First-principles data

We ran HSE06 on Ti$_2$Pu$_2$O$_5$Se$_2$ in No. 139 and found that its calculated electronic band gap is 0.00 eV.

We ran HSE06 on N$_8$H$_{22}$P$_6$O$_{18}$ in No. 2 and found that its calculated electronic band gap is 6.99 eV.

When Be$_2$MgSrF$_8$ in No. 12 is calculated with HSE06, the calculated electronic band gap is 9.20 eV.

When NbRb$_2$I$_6$ in No. 12 is calculated with HSE06, the calculated electronic band gap is 1.31 eV.

When TlRb$_3$Cs$_2$Cl$_6$ in No. 12 is calculated with HSE06, the calculated electronic band gap is 5.22 eV.

We ran HSE06 on YbSnP$_2$O$_8$ in No. 15 and found that its calculated electronic band gap is 0.77 eV.

When C$_{16}$H$_{10}$N$_4$O$_2$ in No. 2 is calculated with HSE06, the calculated electronic band gap is 3.96 eV.

When KCoIrSe3 in P21/m is calculated with HSE06, the calculated electronic band gap is 1.90 eV.